{"compound": "SrCu₂O₂", "space_group": "I4₁/amd, #141", "system": "(100) biaxial strain, ε = +3%", "method": "DFT (PBEsol)", "remark": "doubtful", "mean in-plane stress, positive in tension [GPa]": 4.718}
{"compound": "HfZrTi₂Pd₄Cu₄Ga₄", "space_group": "I4̄2m, #121", "method": "r2SCAN meta-GGA", "lattice constant a [Å]": 6.104, "lattice constant c [Å]": 12.78, "density [g/cm³]": 9.238, "mean distance to the nearest neighbour [Å]": 2.650, "shortest distance from Hf to its first shell of neighbours [Å]": 2.711, "longest distance from Hf to its first shell of neighbours [Å]": 3.220}